DFT results

crystal; symmetry; case; theory; result; measured
monoclinic K₄AuBi₃; C2, no. 5; non-spin-polarized; r²SCAN+rVV10; calculated Eg (direct) 0.40 eV; -
tetragonal RbB₅C; P4/nmm, no. 129; -; G₀W₀@r²SCAN; "smallest direct energy gap from single-shot GW with r²SCAN orbitals and eigenvalues 2.10 eV; difference between the direct and fundamental band gaps (G0W0 from r2SCAN) 0.02 eV"; -
tetragonal ordered Mg₀.₂₅Hg₀.₅Zn₀.₂₅S; I4̄, no. 82; -; at 0 K, r²SCAN; "largest component of the clamped Pockels tensor 10.01 pm/V; n³r^S/ε in the optimum orientation (ε ∥ applied field) 10.40 pm/V; largest product of refractive index cubed and clamped Pockels coefficient 156.2 pm/V"; -
cubic MgAgSb (magnesium silver antimonide); F4̄3m, no. 216; -; r²SCAN; "spectral width of the transparent region above the lowest plasmon frequency 0.03 eV; width of the energy window where the principal components of Re ε differ in sign 0.00 eV; CIE 1976 a,b chroma 8; lightness index L* 73; color coordinate a* 1; b* color value (+ yellow, − blue) -8"; -
triclinic Li₂CoIO₆; P1̄, no. 2; -; r²SCAN+U; "highest magnetic moment on any atom 3.01 Bohr magnetons; volume magnetization μ0M 0.00 T; energy gain of the FM state over the most stable alternative spin configuration -23 meV per magnetic atom"; -
orthorhombic GaAlSeS₂; Imm2, no. 44; -; HSE06+D3; calculated bandgap energy 3.49 eV; -
Cr2Se2IBr; Ama2; -; r²SCAN+rVV10; "highest magnetic moment on any atom 2.96 Bohr magnetons; volume magnetization μ0M 0.47 T; energy gain of the FM state over the most stable alternative spin configuration 4.1 meV per magnetic atom"; -
scheelite-type lutetium vanadate; I4₁/a, no. 88; -; HSE; calculated Eg (direct) 4.17 eV; LuVO4 (I41/amd): band gap = 3.8 eV (single crystal)
tetragonal Cs₂MgH₄; I4/mmm, no. 139; -; DD-RSH-CAM with spin-orbit coupling; calculated DD-RSH-CAM Eg(min. direct) − Eg(fundamental) 0.20 eV; -
orthorhombic CsHgTeF; Cmc2₁, no. 36; -; r²SCAN+rVV10; magnetization M 0.00 Bohr magnetons per atom; -
trigonal KNa₂S; P3̄m1, no. 164; -; r²SCAN; magnetization M 0.00 Bohr magnetons per atom; -
orthorhombic Mg₂VN₃; Cmc2₁, no. 36; temperature: 300, grain: 20, mass of: Mg, mass: 65.4; Boltzmann equation in r²SCAN, with Mg's mass set to 65.4; "κl,avg (300 K, BTE, r2SCAN, mass of one element modified) 21.14 W/mK; largest principal value of the r2SCAN BTE lattice thermal conductivity tensor at 300 K with the mass of one element artificially altered 22.12 W/mK; minimum over directions of the lattice thermal conductivity κl at 300 K from r2SCAN Boltzmann transport with mass substitution on one element 19.48 W/mK; ratio of κph along the most conductive direction to that along the least conductive at 300 K with one element assigned a different mass (Boltzmann transport, r²SCAN meta-GGA) 1.14; orientationally averaged lattice thermal conductivity κl at 300 K with monoisotopic elements and mass substitution on one species (Peierls–Boltzmann equation, r2SCAN) 22.19 W/mK; mean relative phonon linewidth at 300 K (BTE, r2SCAN, one element's mass changed) 1.1 %"; -